compound  space group  method  net magnetization [μ_B/atom]
tetragonal CaH  P4/nmm  rev-vdW-DF2  0.00